Calculated properties

crystal  symmetry  functional  total magnetic moment per atom [μB per atom]
CuCr2O3  No. 12  DFT (PBEsol)  0.17